RPBE run on TiTaN [P3m1, No. 156] finished: volume = 13.2 Å³ per atom